Calculated properties

Calculations on Ni2AlSi [Fm-3m, #225] (using the Ru2AlSi cell parameters) with r2SCAN meta-GGA yield a mean NN distance of 2.541 Å and a mean distance d_avg of the 8 nearest atoms from the Ni site of 2.541 Å.

With HSE06 hybrid DFT, we obtain for In2SnS5 [P1, #1] (using the In2SnSe5 cell parameters) a mean NN distance of 2.409 Å and a mean radius of the first coordination shell around the sulfur site of 2.488 Å.

With HSE06 hybrid DFT, we obtain for Be2Si2PSb3 [C2, #5] (using the Be2Si2PAs3 cell parameters) a mean NN distance of 2.149 Å and a mean distance d_avg of the 4 nearest atoms from the Sb site of 2.353 Å.

Calculations on AgCuF6 [P312, #149] (strained +3.6% in shear between [11-20] and [1-100]) with HSE06 hybrid DFT (remark: doubtful: two programs disagree under PBEsol) yield a mean NN distance of 1.905 Å, a shortest F–neighbor distance in the first coordination shell of 1.882 Å and a largest F–ligand distance in the first coordination shell of 2.068 Å.

With r2SCAN meta-GGA, we obtain for TiP4 [C2/m, #12] (using the VP4 cell parameters) a mean NN distance of 2.208 Å and a mean distance d_avg of the 6 nearest atoms from the Ti site of 2.396 Å.

With HSE06 hybrid DFT, we obtain for CaHgO2 [R-3m, #166] (uniaxial [11-20] strain of +4.5%, laterally clamped) a mean NN distance of 2.084 Å, a shortest Ca–neighbor distance in the first coordination shell of 2.392 Å and a largest Ca–ligand distance in the first coordination shell of 2.433 Å.

With r2SCAN meta-GGA, we obtain for Mg3Cd2O5 [I4/mmm, #139] (using the Mg3Zn2O5 cell parameters) a mean NN distance of 2.003 Å and a mean distance d_avg of the 6 nearest atoms from the Cd site of 2.190 Å.

Calculations on WNbMoAl [P4mm] (on the lattice of TiNbMoAl) with r2SCAN meta-GGA yield a mean NN distance of 2.748 Å and a mean distance d_avg of the 14 nearest atoms from the W site of 2.939 Å.

Calculations on PbCd2SSe2 [P-3m1, #164] (using the PbSn2SSe2 cell parameters) with r2SCAN meta-GGA yield a mean NN distance of 2.963 Å and a mean distance d_avg of the 6 nearest atoms from the Cd site of 2.928 Å.

Calculations on YK2BiSeS3 [Pm, #6] (using the YTl2BiSeS3 cell parameters) with r2SCAN meta-GGA yield a mean NN distance of 2.900 Å and a mean distance d_avg of the 6 nearest atoms from the K site of 3.244 Å.

Calculations on TaAs [I41md] (+3% shear strain between [001] and [110]) with r2SCAN meta-GGA yield a mean NN distance of 2.597 Å, a shortest Ta–neighbor distance in the first coordination shell of 2.597 Å and a largest Ta–ligand distance in the first coordination shell of 2.627 Å.

With r2SCAN meta-GGA, we obtain for In2GaAlSe4 [C2, #5] (+4.5% biaxial strain in (001), no Poisson relaxation) a mean NN distance of 2.643 Å, a shortest Ga–neighbor distance in the first coordination shell of 2.452 Å and a largest Ga–ligand distance in the first coordination shell of 2.454 Å.

With r2SCAN meta-GGA, we obtain for MgH4O2Br2 [C2/m, #12] (using the MgH4O2I2 cell parameters) a mean NN distance of 1.476 Å and a mean distance d_avg of the 2 nearest atoms from the Br site of 2.711 Å.

With r2SCAN meta-GGA, we obtain for LT-TiPtGe (uniaxial [110] strain of +1.5%, laterally clamped) a mean NN distance of 2.581 Å, a shortest Ge–neighbor distance in the first coordination shell of 2.581 Å and a largest Ge–ligand distance in the first coordination shell of 2.595 Å.

With r2SCAN meta-GGA, we obtain for ZnZrNi2 [P4/mmm] (on the lattice of MgZrNi2) a mean NN distance of 2.684 Å and a mean distance d_avg of the 14 nearest atoms from the Zn site of 2.858 Å.

Calculations on K2CdSnS4 [I-42m, #121] (+1.5% biaxial strain in (110), no Poisson relaxation) with r2SCAN meta-GGA yield a mean NN distance of 2.672 Å, a shortest Cd–neighbor distance in the first coordination shell of 2.611 Å and a largest Cd–ligand distance in the first coordination shell of 2.613 Å.

With r2SCAN meta-GGA, we obtain for hexagonal LiO [P63/mmc] (-1.5% uniaxial strain along [11-20], other dimensions held) a mean NN distance of 1.775 Å, a shortest O–neighbor distance in the first coordination shell of 1.537 Å and a largest O–ligand distance in the first coordination shell of 1.537 Å.

With r2SCAN meta-GGA, we obtain for La6SbAs3Se2 [C2, #5] (using the Y6SbAs3Se2 cell parameters) a mean NN distance of 2.903 Å and a mean distance d_avg of the 6 nearest atoms from the La site of 2.936 Å.

Calculations on Cd3SnS4 [I-42m, #121] (using the Cd3SnSe4 cell parameters) with r2SCAN meta-GGA yield a mean NN distance of 2.692 Å and a mean distance d_avg of the 4 nearest atoms from the S site of 2.725 Å.

Calculations on LuScAl4S8 [C2/m, #12] (using the LuScIn4S8 cell parameters) with DFT (PBEsol) yield a mean NN distance of 2.547 Å and a mean radius of the first coordination shell around the aluminum site of 2.569 Å.

With DFT (PBEsol), we obtain for Ga3P2As [P3m1] (-2.25% biaxial strain in the (0001) plane, other dimensions held) a mean NN distance of 2.339 Å, a shortest As–neighbor distance in the first coordination shell of 2.374 Å and a largest As–ligand distance in the first coordination shell of 2.421 Å.

Calculations on V6N [P-31m] (on the lattice of Ti6N) with r2SCAN meta-GGA yield a mean NN distance of 2.019 Å and a mean radius of the first coordination shell around the vanadium site of 2.019 Å.

With r2SCAN meta-GGA, we obtain for Ni5SnSb [P4/mmm, #123] (using the Pt5SnSb cell parameters) a mean NN distance of 2.750 Å and a mean radius of the first coordination shell around the nickel site of 2.786 Å.

Calculations on Mg5Y3 [I4/mmm, #139] (using the Mg5Sc3 cell parameters) with r2SCAN meta-GGA yield a mean NN distance of 3.056 Å and a mean radius of the first coordination shell around the yttrium site of 3.276 Å.

With DFT (PBEsol), we obtain for CoPt2Pd2 [I4mm, #107] (using the CoPt2Ni2 cell parameters) a mean NN distance of 2.539 Å and a mean distance d_avg of the 12 nearest atoms from the Pd site of 2.620 Å.

Calculations on Ta2Ir [I4/mmm] (on the lattice of Zr2Ir) with r2SCAN meta-GGA yield a mean NN distance of 2.894 Å and a mean distance d_avg of the 14 nearest atoms from the Ta site of 3.129 Å.

With r2SCAN meta-GGA, we obtain for AgCuAl2 [I-4m2, #119] (using the AgCuZn2 cell parameters) a mean NN distance of 2.637 Å and a mean distance d_avg of the 12 nearest atoms from the Al site of 2.712 Å.

With r2SCAN meta-GGA, we obtain for Zn3Al2O6 [R3m, #160] (using the Zn3Ga2O6 cell parameters) a mean NN distance of 1.953 Å and a mean radius of the first coordination shell around the aluminum site of 1.971 Å.

With r2SCAN meta-GGA, we obtain for gallium monoxide (GaO) [Imm2, #44] (uniaxial [010] strain of +1%, laterally clamped) a mean NN distance of 1.893 Å, a shortest O–neighbor distance in the first coordination shell of 1.893 Å and a largest O–ligand distance in the first coordination shell of 1.899 Å.

With r2SCAN meta-GGA, we obtain for Nb3W5 [Im-3m, #229] (using the V3W5 cell parameters) a mean NN distance of 2.681 Å and a mean distance d_avg of the 8 nearest atoms from the Nb site of 2.681 Å.

With r2SCAN meta-GGA, we obtain for HfZr3Ag8 [Immm, #71] (using the HfZr3Pd8 cell parameters) a mean NN distance of 2.792 Å and a mean distance d_avg of the 10 nearest atoms from the Ag site of 2.837 Å.

With HSE06 hybrid DFT, we obtain for Ir4P4TeSe3 [R3, #146] (using the Ir4As4TeSe3 cell parameters) a mean NN distance of 2.401 Å and a mean distance d_avg of the 4 nearest atoms from the P site of 2.419 Å.